DFT results

Q: What does r2SCAN meta-GGA give for Ag₃PSe₄(100) (Pmn2₁) (11.8 Å thick layer)?
A: The γ_surf is 0.3 J m⁻².